formula; space group; case; method; refractive index at 589 nm with excitons; expt.
Al4CO4 (aluminum tetraoxycarbide); Cmc21; (001) biaxial strain, ε = +1%; HSE06+BSE; 1.909; unstrained Al4CO4 (orthorhombic): refractive index = 2.01 (at 589 nm, greatest principal value)
CdZnSn2O6; R3; on the lattice of CoZnSn2O6; HSE06+BSE; 2.053; -
ordered Mg0.5Zn0.5O; R-3m; applied [0001]–[11-20] shear of +5.4%; HSE06+BSE; 2.023; -
CdSiN2; I-42d; -; HSE06+BSE; 2.443; -